First-principles data

[HSE06] monoclinic ordered Ga0.125Al0.875N [Cm], substitutional O impurity at the N site (ON), at the 4b lattice site of an ordered alloy, surrounded by 3 aluminum and 1 gallium atoms averaging 1.90 Å from the site (remark: a lower state may be missing; the host's gap may be too narrow; this method missed its lab check): transition level above valence band (+1/-1) = 4.54 eV, transition level below conduction band (+1/-1) = 0.69 eV
[ωB97M-V//ωB97X-D3(BJ)] gas-phase dissociative ionization e⁻ + GeHMeCl → GeMeCl⁺ + H + 2 e⁻ (remark: not checked against measurements): thermochemical threshold energy at 0 K = 10.56 eV
[ωB97X-D3(BJ)] gaseous HfCl3(NiPr2)⁺, doublet, cation of: trichloro(diisopropylamido)hafnium: Hirshfeld charge on the Hf atom = 0.72 e, Hirshfeld charge on each Cl atom = -0.10 e, Hirshfeld charge on the diisopropylamido ligand = 0.58 e, Hirshfeld spin population on the Hf atom = 0.04, Hirshfeld spin population on each Cl atom = 0.00, Hirshfeld spin population on the diisopropylamido ligand = 0.94
[ωB97M-V//ωB97X-D3(BJ)] gas-phase dissociative ionization e⁻ + SiF2(NHMe) → SiF2 + NHMe⁺ (rearranged) + 2 e⁻ (remark: not checked against measurements): thermochemical threshold energy at 0 K = 8.04 eV
[RPBE ΔSCF on r2SCAN+rVV10 geometries] bare (110)-oriented molybdenum surface, O atom (bonded to C; one of 3 alike) of intact adsorbed W(CO)6, adsorbed at an areal density of 0.89/nm² (remark: its lab check passed, but had no case like this; partly dissociated, with a bond stretched by over 18%; a charge-transfer final state, so the main line may lie higher): core-level O 1s binding energy (from the Fermi level, calibrated to one measured line) = 532.55 eV
[PBEsol] tetragonal (P42/nmc) phase of HfO2 doped with Al on 12.5% of cation sites, with 3.12% of the O sites vacant for charge compensation, in-plane lattice fixed to the polar phase's (001) plane at -2% biaxial strain, most stable orientation of this phase, one Hf28Al4O62 special quasirandom structure (remark: the same calculation in r2SCAN+rVV10 missed its lab check; the tetragonal cell is distorted, and is tetragonal only on average): mean static permittivity (at fixed strain) = 26.8, static permittivity normal to the film (at fixed strain, with its fourfold axis along the film's normal) = 20.0, lowest principal static permittivity (at fixed strain) = 19.4, middle principal static permittivity (at fixed strain) = 23.6, highest principal static permittivity (at fixed strain) = 37.3
[r2SCAN+rVV10] orthorhombic antipolar Hf0.5Zr0.5O2 (space group No. 61, Pbca) containing lanthanum on 12.5% of its cation sites and charge-balancing oxygen vacancies on 3.12% of its O sites, unstressed, disorder represented by a single Hf14Zr14La4O62 quasirandom cell: mean Bader charge of La = 2.15 e, mean Bader charge of Hf = 2.72 e, mean Bader charge of Zr = 2.67 e, mean Bader charge of O = -1.36 e
[HSE06] polar orthorhombic (Pca21) ZrO2 with La on 6.25% of the cation sites and compensating vacancies on 1.56% of the O sites, with the dopants filling adjacent cation planes in turn, normal to the polar phase's c axis, stress-free, Zr30La2O63 cell, single domain, axis 1 the long one and 3 along the polarization as counted from fluorite (remark: not checked against measurements): piezoelectric constant e33 = -1.48 C/m², piezoelectric constant e31 = -1.94 C/m², piezoelectric constant e32 = -2.07 C/m², piezoelectric constant e15 = -0.25 C/m², piezoelectric constant e24 = 0.71 C/m²
[r2SCAN+rVV10] freestanding (110)-oriented monoclinic ZrO2 (P21/c) thin film with a thickness of 8 cation layers, 1 HCl adsorbed on each surface per 39 Å² cell (remark: not checked against measurements): effective coordination number in cation layer 1 (counted from the surface, mean of both faces) = 5.9, effective coordination number in cation layer 2 (counted from the surface, mean of both faces) = 6.7, effective coordination number in cation layer 3 (counted from the surface, mean of both faces) = 6.7, effective coordination number in cation layer 4 (counted from the surface, mean of both faces) = 6.7
[HSE06-D3(BJ) on r2SCAN+rVV10 geometries] a bilayer of H-MoSTe (Te-Mo-S from the bottom) on WSe2 midway between AbA BaB and AbA CbC stacking, sites lettered from the bottom, anions in capitals, strained to a common lattice (remark: not checked against measurements): electrostatic potential step (vacuum above minus below) = -1535.2 mV
[r2SCAN-D4//PBE0-D3(BJ)] gas-phase reaction cyclo[C(CH3)CH2CH2CHCHCH] → cyclo[C(CH3)CH2CHCHCHCH] + H: reaction enthalpy at 298 K = 284.0 kJ/mol
[PBEsol] B-doped wurtzite GaN with B on 16.7% of cation sites, (0001) film, in-plane biaxial strain 0%, a single quasi-random Ga40B8N48 configuration (remark: not checked against measurements): lattice constant a = 3.074 Å, lattice constant c = 5.044 Å
[ωB97X-D3(BJ)] gaseous Si(OEt)3⁺, singlet, cation of: triethoxosilicon: zero-point energy = 5.887 eV
[r2SCAN] rearranged form of amorphous Si3N4 with NH2 and NH, one impact of a neutral 25 eV Ar atom, incident along the normal, on a line that passes 1.12 Å from N 4.2 Å below the top and 0.41 Å from Si 5.2 Å below the top, slab at 0 K, at the moment of the greatest force on the projectile (remark: not checked against measurements; one trajectory, not a mean; a learned potential made the glass): potential energy (relative to the slab at rest and the projectile far away) = 8.36 eV
[r2SCAN+rVV10] Pt (111), bare, reaction Hf(NMe2)4 → C8H23HfN4* + H* (by C-H scission; Hf(NMe2)4 = tetrakis(dimethylamido)hafnium), 1.07 nm² supercell (remark: its electronic state is in doubt): C-H distance at the transition state (a bond that the reaction breaks) = 1.72 Å, lower bound on the transition state's imaginary frequency = 552 cm-1, zero-point correction to the transition-state energy (relative to the separated reactants) = -0.07 eV
[r2SCAN] one oxygen atom introduced into the amorphous Ti35Si22N43 structure, in one cell, at the most stable site, with nearby atoms Si 1.66, Ti 2.04, Ti 2.12, Ti 2.20 Å away (remark: a learned potential made the glass): vibrational frequency of O in the fixed host (lowest of three modes) = 419 cm⁻¹, vibrational frequency of O in the fixed host (middle of three modes) = 428 cm⁻¹, vibrational frequency of O in the fixed host (highest of three modes) = 735 cm⁻¹